Calculated properties

According to SCAN+rVV10, a neutral Sn vacancy (4-fold site) in Sn2Ge3SiN8 [R3m] (28-atom cell) has a net spin magnetisation per cell of 4.001 μB and a maximum atom-resolved spin moment of 0.604 μB.

At the r2SCAN level, the neutral Sc_Y defect in Y2Sc3InN6 [P2/m] (24-atom cell, from the pure elements) shows a formation energy of -0.49 eV.

According to optB88-vdW, a Ta2WMo2(010) slab [Fmm2] (6.8 Å film) has a density of electronic states g(E) within roughly 0.2 eV on either side of the Fermi level of 1.010 states/eV per atom.

At the PBEsol level, a MgS2(001) slab [Pa-3] (6.1 Å film) shows an electron affinity (EA) of 3.41 eV.

According to PBE0, the neutral Hg_Zn defect (next to 3 S and 1 Te) in HgZn3STe3 [P3m1] (32-atom cell) has a calculated largest gap near EF of 0.950 eV and a calculated energy of the lowest unoccupied state relative to the highest occupied state of 0.950 eV.

According to HSE06, a Ga2PAs(100) slab [Pca21] (10.2 Å film) has an IP of 5.38 eV.

According to r2SCAN+SOC, the neutral V_Sc defect (next to 1 Se, 2 Si and 3 Te) in Sc8Si3Te4Se [R-3m] (32-atom cell, from the pure elements) (remark: doubtful: it includes the strain energy of another functional's geometry) has a formation energy of 2.92 eV.

According to EAM (force field), an AuCu4(010) slab [Immm] (7.1 Å film) has a surface energy per unit area of 1.46 J/m². As measured, Cu0.8Au0.2 (alloy) has a mean surface energy of 1.16 J/m² (1123 K).